First-principles data

When RbNa3Li12Si4O16 (I4/m) is calculated with r2SCAN meta-GGA, the shear modulus is 42 GPa and the Young's modulus is 107 GPa. We ran r2SCAN meta-GGA on orthorhombic Rb₂SiAs₂ (Ibam) and found that its density is 3.56 g/cm³, its energy above competing phases is -96 meV/atom and its cohesive energy is 2.96 eV/atom.